| crystal | symmetry | system | theory | remark | segregation energy (on the site nearest the fault plane, negative if bound) [eV] |
|---|---|---|---|---|---|
| GaAs | F-43m, no. 216 | Sc_Ga at the (111) extrinsic stacking fault, net charge 0 e | HSE06 on r2SCAN geometries (VASP) | not checked against measurements | -0.065 |
| Ge | P6_3/mmc, no. 194 | substitutional Sn on the Ge site at the I3 (T2) (0001) stacking fault, net charge 0 e | HSE06 on r2SCAN geometries (VASP) | not checked against measurements | 0.010 |